The (11-20) surface of SrCu2Se2 in P-3m1 (8.2 Å film) was studied in HISS+SOC, where its electron affinity equals 2.4 eV.
trigonal Mg2Pd3Sn in P-3m1, trigonal was studied in AM05 (remark: doubtful: it includes the strain energy of another functional's geometry), where its heat of formation equals -0.7 eV/atom.
Within HSE03, the (1 0 0) surface of tetragonal BaMnP in P4/nmm, tetragonal (film 3.8 angstroms in thickness) (remark: doubtful: it includes the strain energy of another functional's geometry) is found to have a surface formation energy of 0.7 J/m2.
Within DFT-PBEsol, a neutral Ga vacancy (site 3 of 3) in Ga3Al5P8 in R3m (48-atom cell) (remark: doubtful: the moment doesn't fit the electron count, so bands are partly filled on this k-mesh) is found to have a net spin magnetization integrated over the cell of 0.750 Bohr magnetons and a highest spin magnetic moment among all atomic sites of 0.223 Bohr magnetons.
Within HISS, a neutral tellurium vacancy defect (site 2 of 2) in a sheet of In8Te2Se3S3 (32-atom host supercell) (remark: doubtful) is found to have an ionization potential of 6.0 eV.
A neutral aluminum vacancy defect (site 2 of 2) in tetragonal ordered IrGa0.2Al0.8 in P4/mmm, tetragonal (40-atom host supercell) was studied in DFT-r2SCAN, where its DOS within ~0.4 eV of EF equals 0.145 states/eV per atom.
Zirconium incorporated on the zinc sublattice in zinc metagermanate ilmenite (1 in every 8 substituted) was studied in DFT-r2SCAN, where its substitution energy equals -1.9 eV.
Within DFT-r2SCAN, the (010) surface of MoNiB2 in P21/m (12.1 Å film) is found to have a surface formation energy of 3.2 J/m2.
SrMg2PtGe in I4mm was studied in PET-MAD-S 1.6 (machine-learned potential), where its Voigt–Reuss–Hill shear modulus equals 28.36 GPa, its Young's modulus E in the Hill approximation equals 73.46 GPa, its C11 equals 96.36 GPa, its C12 equals 29.90 GPa, its C13 equals 47.93 GPa and its C33 equals 96.39 GPa.
tetragonal PtNi3Al4 in I4/mmm, tetragonal was studied in DFT-HSE06 (remark: doubtful: it includes the strain energy of another functional's geometry), where its heat of formation equals -0.8 eV/atom.
A neutral yttrium-on-lanthanum antisite in tetragonal La6YS8 in I4/mmm, tetragonal (supercell size: 30 atoms, reference: pure elements) was studied in DFT-PBEsol, where its defect formation enthalpy ΔHf equals 0.3 eV.
Within r2SCAN+rVV10, the (11-20) surface of trigonal BaFeTeO6 in P312, trigonal (film 10.2 angstroms in thickness) is found to have an electron affinity of 5.7 eV.
Within OFR2, trigonal Zn2Au10Ga9Sb9 in P3, trigonal (long dopant–dopant distance) is found to have a DOS within ~0.4 eV of EF of 0.367 states/eV per atom.
Ruthenium incorporated on the iron sublattice (next to 4 Fe and 8 Ni) in tetragonal Fe5Ni4 in I4/mmm, tetragonal (1 in every 15 substituted) was studied in DFT-PBEsol, where its DOS within ~0.4 eV of EF equals 1.114 states/eV per atom, its DOS spin polarization near EF equals -28.64 %, its net spin magnetization integrated over the cell equals 43.62 Bohr magnetons and its highest spin magnetic moment among all atomic sites equals 2.631 Bohr magnetons.
Within revPBE0, phosphorus incorporated on the selenium sublattice (next to 2 Pt and 1 Te) in monoclinic Pt2SSe2Te in P2_1, monoclinic (12.5% P-doped) (remark: doubtful: the run may have ended in a false, metastable or unconverged electronic or spin state) is found to have a theoretical largest spacing between adjacent energy levels near the Fermi level of 1.081 eV, a theoretical occupied-unoccupied gap of 0.000 eV, a net spin magnetization integrated over the cell of 0.250 Bohr magnetons and a highest spin magnetic moment among all atomic sites of 0.073 Bohr magnetons.
hexagonal Ti4SbN2S in P-6m2, hexagonal was studied in DFT-HSE06, where its DOS within ~0.4 eV of EF equals 0.344 states/eV per atom.
Within DFT-PBEsol, bismuth incorporated on the indium sublattice in ε-indium sulfide (1 in every 16 substituted) is found to have a substitution energy of 0.8 eV.
A neutral hafnium vacancy defect (next to 3 Se and 3 Te) in monoclinic Hf3Se4Te2 in C2/m, monoclinic (27-atom host supercell) was studied in r2SCAN+D3(BJ), where its average displacement of first-nearest-neighbor atoms away from the defect site equals -0.237 angstrom and its maximum host-atom displacement equals 1.938 angstrom.
monoclinic copper aluminum diselenide (CuAlSe2) in C2, monoclinic was studied in HSE06+D3(BJ), where its theoretical bandgap energy equals 2.0 eV. As measured, CuAlSe2 (I-42d) has a band gap of 2.6 eV.
tetragonal Co2ZrSi2 in I4/mmm, tetragonal was studied in DFT-HSE06, where its DOS within ~0.4 eV of EF equals 0.296 states/eV per atom.
Within DFT-HSE06, a neutral carbon vacancy defect (next to 3 Ge and 1 Si) in rhombohedral ordered Ge0.5Si3.5C in R3m, rhombohedral (supercell size: 30 atoms, reference: pure elements) (remark: doubtful: it includes the strain energy of another functional's geometry) is found to have a defect formation enthalpy ΔHf of 0.3 eV.
The (1 1 0) surface of cubic ScRu2Bi in Fm-3m, cubic (film 9.1 angstroms in thickness) was studied in DFT-PBEsol, where its surface formation energy equals 1.7 J/m2.
Within HISS, a neutral tin-on-germanium antisite in monoclinic ordered Sn0.4375Ge0.125Si0.4375 in P2, monoclinic (32-atom host supercell) is found to have a DOS within ~0.4 eV of EF of 0.005 states/eV per atom.
Sb substituting for Bi in cubic K3Bi in Fm-3m (1 in 8) was studied in r2SCANh, where its theoretical largest spacing between adjacent energy levels near the Fermi level equals 1.122 eV and its theoretical occupied-unoccupied gap equals 1.122 eV.